HCOO adsorbed on Mo(321) precovered with 5.4 I per nm², 1.11 nm² cell by rev-vdW-DF2 (remark: the layer rearranges into a higher form than its reference, and a lower one may exist) => shortest bond from adsorbate O to surface Mo 2.10 Å, longest O-C bond length within the adsorbate 1.27 Å, C-H bond length within the adsorbate 1.10 Å